Simulation summary

## TiZrHf2Se8 (#12)
DFT-LDA results
remark: doubtful: it includes the strain energy of another functional's geometry
alloy formation enthalpy from the R-3m parent compounds Hf3TiSe8 and Zr3TiSe8: -0.016 meV atom⁻¹